Calculated properties

Within r²SCAN, hexagonal TiRhGe (space group P-62m) is found to have a number of electrons in occupied 3d states per Ti atom of 2.8, a centroid of the occupied Ti 3d PDOS (E_F = 0) of -2.08 eV, a number of electrons in occupied 4d states per Rh atom of 8.3, a centroid of the occupied Rh 4d PDOS (E_F = 0) of -3.23 eV, a number of electrons in occupied 4s states per Ge atom of 1.4 and a centroid of the occupied Ge 4s PDOS (E_F = 0) of -9.78 eV. Within r2SCAN+rVV10, monoclinic NaMg2In2Cl7 (space group C2/m) is found to have a d_NN(Mg–Cl) of 2.45 Å, a d_NN(In–Cl) of 3.04 Å and a d_NN(Na–Cl) of 3.37 Å. hexagonal Ca2Mo3O8 (space group P63mc) was studied in r2SCAN+U, where its pressure coefficient of the band gap dE_g/dP equals 5.5 meV/GPa, its theoretical derivative of the band gap with respect to ln V equals -0.62 eV, its theoretical hydrostatic deformation potential of the lowest direct gap (dE/d ln V) equals -0.45 eV, its slope of ln(magnetic moment) vs. ln(volume) equals 0.16 and its bulk modulus B equals 113 GPa. orthorhombic Rb2NiWS4 (space group Fddd) was studied in r2SCAN+rVV10, where its cohesive energy per atom with spin-orbit coupling (SOC) equals 4.38 eV atom⁻¹. orthorhombic La5AuSe4 (space group Immm) was studied in r2SCAN+rVV10, where its number of electrons in occupied 5d states per La atom equals 2.1, its centroid of the occupied La 5d PDOS (E_F = 0) equals -2.83 eV, its number of electrons in occupied 4f states per La atom equals 0.2, its centroid of the occupied La 4f PDOS (E_F = 0) equals -2.52 eV, its number of electrons in occupied 5d states per Au atom equals 9.5 and its centroid of the occupied Au 5d PDOS (E_F = 0) equals -5.09 eV. monoclinic HgGeSe (space group C2/m) was studied in r2SCAN+rVV10, where its number of electrons in occupied 5d states per Hg atom equals 10, its centroid of the occupied Hg 5d PDOS (E_F = 0) equals -7.01 eV, its number of electrons in occupied 4s states per Ge atom equals 1.8, its centroid of the occupied Ge 4s PDOS (E_F = 0) equals -7.68 eV, its number of electrons in occupied 4p states per Ge atom equals 2.2 and its number of electrons in occupied 4p states per Se atom equals 4.3. The 151Eu Mössbauer parameters of orthorhombic RbEuCl3 (space group Pnma) was studied in r2SCAN+rVV10, where its isomer shift at Eu nuclei (EuF3 standard) equals -13.7 mm/s, its e²qQ for Eu equals 1.71 mm/s, its electric field gradient (EFG) V_zz at europium nuclei equals 1.36 ×10²¹ V/m² and its quadrupole asymmetry parameter for europium equals 0.90. monoclinic Mn2VSbO6 (space group P21/c) was studied in r2SCAN+U, where its electric field gradient (EFG) V_zz at manganese nuclei equals -4.19 ×10²¹ V/m², its quadrupole asymmetry parameter for manganese equals 0.36, its magnitude of the Mn quadrupole coupling constant equals 33.5 MHz, its highest zero-field quadrupole resonance frequency of the Mn nuclei equals 9.80 MHz, its electric field gradient (EFG) V_zz at vanadium nuclei equals -5.96 ×10²¹ V/m² and its quadrupole asymmetry parameter for vanadium equals 0.63. Within r²SCAN, monoclinic Cs4Au2O (space group C2/m) is found to have a d_NN(Cs–O) of 2.85 Å and a d_NN(Cs–Au) of 3.65 Å. monoclinic Y2TiRh2 (space group C2/c) was studied in r²SCAN, where its electric field gradient (EFG) V_zz at yttrium nuclei equals 3.72 ×10²¹ V/m², its quadrupole asymmetry parameter for yttrium equals 0.87, its electric field gradient (EFG) V_zz at titanium nuclei equals -3.22 ×10²¹ V/m², its quadrupole asymmetry parameter for titanium equals 0.30, its magnitude of the Ti quadrupole coupling constant equals 19.3 MHz and its highest zero-field quadrupole resonance frequency of the Ti nuclei equals 4.09 MHz. Within r2SCAN shifted to the HSE06 gap, triclinic Ho2Cu(SO4)2(TeO3)2 (space group P-1) is found to have a refractive index at 589 nm at 34° to the c axis of 1.74, a refractive index at 589 nm in a direction 55° from the b axis of 1.81 and a refractive index at 589 nm in a direction 7° from the a axis of 1.83. monoclinic Ca2Mg6Zn (space group C2/m) was studied in r²SCAN, where its Bader volume averaged over Ca sites equals 17.5 Å³, its Bader volume averaged over Mg sites equals 24.2 Å³ and its Bader volume averaged over Zn sites equals 49.5 Å³. Within r²SCAN, orthorhombic Ac2Al2Ge (space group Cmcm) is found to have a total magnetic moment per atom of 0.00 μB per atom. Within r²SCAN, monoclinic VMo2S4 (space group C2/m) is found to have a shear modulus μ of 70.0 GPa, a Young modulus of 170 GPa, a Poisson's coefficient ν of 0.21, a ρ_calc of 5.32 g cm⁻³, a bulk modulus B of 96.1 GPa and an A_U of 0.32. monoclinic OsC3O3I2 (space group C2/m) was studied in r2SCAN+rVV10, where its electron effective mass along the b axis equals 2.0 m_0, its electron effective mass at 3° from the a axis equals 4.2 m_0 and its conduction-band effective mass at 3° from the normal to the (001) plane equals 11 m_0. Within r²SCAN, orthorhombic ZrRhGa (space group Pnma) is found to have an ε_2 at 0.5 eV excluding the intraband (Drude) term of 43, an ε_2 at 0.75 eV excluding the intraband (Drude) term of 36, an ε_2 at 1 eV excluding the intraband (Drude) term of 37, an ε_2 at 1.25 eV excluding the intraband (Drude) term of 33, an ε_2 at 1.5 eV excluding the intraband (Drude) term of 30 and an ε_2 at 2 eV excluding the intraband (Drude) term of 21. monoclinic NiMn4O8 (space group C2/m) was studied in r2SCAN+U, where its number of electrons in occupied 3d states per Ni atom equals 8.2, its barycentre of the filled part of the Ni 3d band referenced to the valence band edge E_v equals -3.00 eV, its number of electrons in occupied 3d states per Mn atom equals 4.8, its barycentre of the filled part of the Mn 3d band referenced to the valence band edge E_v equals -4.16 eV, its number of electrons in occupied 2p states per O atom equals 5.0 and its barycentre of the filled part of the O 2p band referenced to the valence band edge E_v equals -3.66 eV. Within HSE, orthorhombic EuYAuTe3 (space group Cmcm) is found to have a theoretical energy gap of 1.01 eV. Within r²SCAN, trigonal CaBiSbO6 (space group P-31c) is found to have a number of electrons in occupied 6s states per Bi atom of 1.0, a barycentre of the filled part of the Bi 6s band referenced to the valence band edge E_v of -8.56 eV, a number of electrons in occupied 6p states per Bi atom of 1.1, a barycentre of the filled part of the Bi 6p band referenced to the valence band edge E_v of -3.64 eV, a number of electrons in occupied 5s states per Sb atom of 0.7 and a barycentre of the filled part of the Sb 5s band referenced to the valence band edge E_v of -7.20 eV. orthorhombic Y3Mg2RhIr2Zn (space group Amm2) was studied in r²SCAN, where its unscreened Drude plasma energy equals 3.50 eV, its minimum unscreened plasma energy over polarizations equals 3.18 eV, its lowest plasmon frequency equals 13.62 eV, its Q_LSP (−ε′/ε″) at 633 nm equals 0.13, its solar absorptance α_s (opaque) equals 40 % and its luminous transmittance of a 10 nm thick film equals 22 %. Within r²SCAN, monoclinic Mg2Ga2Al3 (space group C2/m) is found to have a Bader volume averaged over Mg sites of 6.7 Å³, a Bader volume averaged over Ga sites of 29.6 Å³ and a Bader volume averaged over Al sites of 18.2 Å³. orthorhombic La2GaGe3 (space group Fmmm) was studied in r²SCAN, where its reflection dip wavelength λ_dip equals 410 nm and its dip reflectivity R_dip equals 44 %. orthorhombic K2NaThF8 (space group Pmmm) was studied in r²SCAN, where its convex hull distance ΔE_hull equals 45 meV/atom, its cohesive energy E_c equals 4.69 eV atom⁻¹, its ρ_calc equals 4.11 g cm⁻³ and its formation energy with SOC equals -3.375 eV atom⁻¹. Within r2SCAN+rVV10, Ag6TaNbS8 (space group P-4m2) is found to have an effective mass of electrons of 1.70 m_0.